First-principles data

According to r2SCAN-D4//ωB97X-D3(BJ), the gas-phase dissociative electron attachment e⁻ + Hdmamp → (CH3)2NCHC(CH3)2OH + H⁻ (parent molecule: 1-dimethylamino-2-methyl-2-propanol) (remark: not checked against measurements) has a thermodynamic threshold (T = 0 K) of 3.00 eV.

According to transition-state theory on optB88-vdW//r2SCAN+rVV10, the reaction Mo(CO)3(cht·H)* + H2 → Mo(CO)2(cht·H)(H2)* + CO on amorphous SiO2 with 4.1 OH per nm², carrying the product of O-H* + Mo(cht)(CO)3 → O-Mo(CO)3(cht·H)* (lateral cell area 1.45 nm², under 10 Pa of gas) (remark: not checked against measurements; from a constrained structure, not a true saddle; one patch of a glass that a learned potential made; the slab has a lower form; with estimated vibrations) has a log10 of the first-order rate constant for reaction of the adsorbed species, in s⁻¹, at 250 °C of -1.8.

According to ωB97M-V//ωB97X-D3(BJ), gaseous YH (name: yttrium monohydride) has a ΔE_relax (cation, neutral geometry → cation geometry) of -0.02 eV and a negative-ion energy change on relaxing from the neutral's geometry of -0.11 eV.

At the r2SCAN+rVV10 level, a freestanding HfO2 membrane with (101) faces and 8 cation layers, derived from the tetragonal P42/nmc polymorph (indexing cell: 3.6 × 3.6 × 5.2 Å, adsorbates: none) (remark: not checked against measurements) shows an effective coordination number (ECN) in cation layer 1 from the surface, top and bottom averaged of 6.2, an effective coordination number (ECN) in cation layer 2 from the surface, top and bottom averaged of 7.0, an effective coordination number (ECN) in cation layer 3 from the surface, top and bottom averaged of 6.9 and an effective coordination number (ECN) in cation layer 4 from the surface, top and bottom averaged of 6.8.

According to HSE06 on r2SCAN+rVV10 geometries, wurtzite AlN with Ca on 12.5% of the cation sites and Ge on 12.5% of the cation sites (stress-free, one quasi-random Al36Ca6Ge6N48 cell) (remark: this method missed its lab check) has a computed energy gap (counting any defect levels) of 3.06 eV.

According to ωB97M-V//ωB97X-D3(BJ), the gas-phase dissociation Ge(tBu)Cl3⁺ → Ge(tBu)Cl2 + Cl⁺ (remark: not checked against measurements) has a 0 K dissociation energy of 7.56 eV.

At the HSE06 on r2SCAN+rVV10 geometries level, S substituting for O at the 180° domain wall on (010) in ferroelectric orthorhombic (Pca2_1) Hf0.5Zr0.5O2 (with the tetragonal pattern reversed and the polar layers in register, which is locally Pbca, cations ordered in planes that alternate along c, charge 0, defect at (0.25, 0.75, 0.25) of the non-polar parent's cell, 3-fold O site, one defect per 53 Å² of wall) (remark: not checked against measurements) shows a binding energy of the defect to the domain wall, positive for attraction of 0.076 eV and a magnitude of the defect energy difference between the two domains of 0.000 eV.

According to HSE06 + Boltzmann transport with a constant mean free path, BGe3Nb5 (P63/mcm) (structure optimized with r2SCAN) (remark: not checked against measurements) has a three-axis-averaged transverse orbital Δρ/ρ(0) at Bℓ = 100 T nm (ℓ the mean free path) of 4.5 %, a three-axis-averaged transverse orbital Δρ/ρ(0) at Bℓ = 1000 T nm (ℓ the mean free path) of 89 %, an orbital contribution to the longitudinal magnetoresistance at Bλ = 100 T nm, averaged over x, y and z of 2.2 % and an orbital contribution to the longitudinal magnetoresistance at Bλ = 1000 T nm, averaged over x, y and z of 30 %.

According to r2SCAN+rVV10, MoOCl4 adsorbed on Si(100)-(2×1), with one H on each dimer atom (coverage 0.85 per nm², intact) (remark: not checked against measurements; partly dissociated, with a bond stretched by over 18%; at best metastable, as a reacted form is lower in r2SCAN+rVV10; a bond of the surface opens) has an energy of adsorption, negative when adsorption is favorable of -1.28 eV.

According to transition-state theory on r2SCAN+rVV10, the reaction [C6H6N]* + Mo(C6H6)2 → [C6H6N]Mo(C6H6)* + C6H6 at a full inhibitor layer of aniline (bound by aniline + OH* → C6H6N* + H2O; 4.5 per nm²) on a-Al2O3 slab with 7.2 surface OH per nm² (lateral cell area 1.11 nm², under 10 Pa of gas) (remark: not checked against measurements; one patch of a glass that a learned potential made; the slab has a lower form; with estimated vibrations) has a k_B T² d ln k_des/dT for the gaseous product at 250 °C of 0.22 eV, a log10 of the pre-exponential of the product desorption step in s⁻¹ at 250 °C of 15.1 and a log10 of the rate coefficient for desorption of the gaseous product in s⁻¹ at 250 °C of 13.0.

At the r2SCAN ΔSCF level, an O atom (of a hydroxyl; neighbours Ga at 1.82 Å (which has 4 O), In at 2.13 Å (6 O); H at 1.010 Å; 1.01 Å from the defect) at interstitial H (charge +1; as a hydroxyl; nearest metals Ga at 2.3 Å, Ga at 2.3 Å, Zn at 2.4 Å, Zn at 2.5 Å and In at 2.6 Å) in amorphous In-Ga-Zn oxide (In:Ga:Zn = 2:2:1) (remark: a learned potential made the glass; includes a lasting rearrangement of the glass; without the cell's charged background, about 0.2 eV higher per unit of positive charge) shows an O 1s binding energy relative to the average for oxygen in the defect-free film of 0.99 eV.

According to DFT (PBEsol), Cu2Cd Laves phase (P63/mmc) (remark: not checked against measurements) has a combined area of the spin-up and spin-down Fermi surfaces of 32.8 Å⁻², an average Fermi velocity of 9.06 ×10⁵ m/s and an electronic density of states at the Fermi energy, N(E_F) of 0.355 states/(eV atom).

According to r2SCAN meta-GGA, an In atom (bonded to 4 O and 1 H; to 5 O without the defect; 2.29 Å from the defect) at an O vacancy holding one H (charge +1; as H on metal; the missing O was bonded to 3 In; nearest metals In at 2.0 Å, In at 2.2 Å, In at 2.3 Å, Ga at 3.2 Å and Zn at 3.6 Å) in low-density a-InGaZnO4 model with ρ = 4.75 g·cm⁻³ (remark: not checked against measurements; a learned potential made the glass; without the cell's charged background, about 0.2 eV higher per unit of positive charge; with the core hole its sign may differ) has an In 1s binding energy shift in the initial-state approximation, relative to the In mean in the pristine film of 1.00 eV and an initial-state In 1s core-level shift (CLS) from the same atom's binding energy in the pristine structure of 0.75 eV.

According to HSE06-D3(BJ)//r2SCAN+rVV10, the ligand transfer F* + Sn(acac)2 → acac* + SnF(acac), which hands acac to a top Si atom (originally bonded to 3 N and 1 F) on (0001)-oriented β-Si3N4 with a mixed surface termination of F (6.0 per nm²) and NH (6.0 per nm²) (cell area 1.50 nm²) (remark: not checked against measurements; the product has a lower form) has a ΔE (separated reactants → separated products) of 0.68 eV and a reaction energy of the product desorption step of 1.08 eV.

At the PBEsol (partly with r2SCAN force constants) + T-matrix and Boltzmann transport level, interstitial H in cubic BAs (F-43m) (charge -1, no free-carrier scattering, 1e20 defects/cm³) (remark: the same calculation in r2SCAN missed its lab check on dopants that give free carriers; from a small supercell, whose images affect the defect strongly) shows a phonon thermal conductivity at 300 K including only the defect's force-constant perturbation and not its mass of 194 W/mK.

At the vdW-DF2 level, Hf(NEtMe)4 adsorbed on bare β-Mo2N(001) (coverage 0.69 per nm², intact) (remark: the same calculation in r2SCAN+rVV10 missed its lab check; the surface is metastable, as it has a lower form) shows an energy of adsorption, negative when adsorption is favorable of -2.01 eV.

According to optB88-vdW//rev-vdW-DF2, IrF6(ads) → IrF5(ads) + F(ads) on the Ir(211) surface (remark: this method puts whole depositions too far uphill) has a reaction energy relative to isolated adsorbed species, without coadsorbate interactions of -1.53 eV.

According to ωB97M-V//ωB97X-D3(BJ), gaseous Hf(MeCp)2(OMe) (name: methoxobis(methylcyclopentadienyl)hafnium) has a ΔE_relax (cation, neutral geometry → cation geometry) of -0.11 eV.

According to TASK, oxygen vacancy near the a-SiO2/a-InGaZnO4 interface (d_int = 3.1 Å (in a-InGaZnO4, from interface #2)) (remark: one site in one model; the glass itself may hold the carrier; a lower structure may be missing; the same calculation in HSE06 missed its lab check) has a thermodynamic transition level ε(+2/0) relative to the valence band maximum of amorphous InGaZnO4 of 1.54 eV.

According to r2SCAN with HSE06 band edges, interstitial tantalum in zinc blende BP (remark: a lower state may be missing) has a ZPL for capture of a valence-band hole (initial charge state 0) of 1.22 eV, a reorganization energy for hole capture by the q = 0 defect of 0.08 eV and an emission bandwidth at 300 K for hole capture by a center of charge 0 of 0.15 eV.

At the RPBE//r2SCAN+rVV10 level, the reaction O(surface) + Cl2(g) → 2 Cl(surface) + 1/2 O2(g) on initially bare rutile-phase SnO2(110) with O replaced by Cl (2 Cl per O) at an areal density of 4.7 O nm⁻² (cell area 1.29 nm²) (remark: not checked against measurements; sensitive to the slab's thickness) shows an average reaction energy from zero to this coverage of -0.17 eV.

According to transition-state theory on r2SCAN+rVV10, the reaction Mo(cht)(CO)3 → Mo(cht)(CO)2* + CO* (Mo(cht)(CO)3 = tricarbonyl(cycloheptatriene)molybdenum) at a full inhibitor layer of butylphosphonic acid (bound by BuPO3H2 → PC4H10O3* + ½ H2; 5.9 per nm²), less one molecule per cell, on bare Mo(110) surface (lateral cell area 1.54 nm², under 10 Pa of gas) (remark: not checked against measurements; from a constrained structure, not a true saddle; the inhibitors move aside, over an unknown barrier; the reference layer relaxed to a lower form; with estimated vibrations) has a log10 of the first-order pre-exponential factor for reaction of the adsorbed species in s⁻¹ at 250 °C of 9.7 and a log10 of the first-order rate constant for reaction of the adsorbed species, in s⁻¹, at 250 °C of -64.7.

At the ωB97M-V//ωB97X-D3(BJ) level, the gas-phase ion-pair formation e⁻ + Ta(iPr)Cl4 → TaCl4⁻ + iPr⁺ + e⁻ (remark: not checked against measurements; a ground state's spin is unsure) shows a thermodynamic threshold (T = 0 K) of 7.33 eV.

At the ωB97X-D3(BJ) level, gaseous AlH(NHMe)⁻ (singlet, anion of: hydrido(methylamido)aluminium) shows a Hirshfeld charge q(Al) of -0.31 e, a Hirshfeld charge of the monatomic H ligand on the Al center of -0.28 e and a Hirshfeld charge on the methylamido ligand of -0.41 e.